First-principles data

Task: estimate the DFT (LDA) result for hexagonal AlB₅N₅As (space group No. 187) (remark: doubtful: it includes the strain energy of another functional's geometry).
Answer: heat of formation -0.16 eV/atom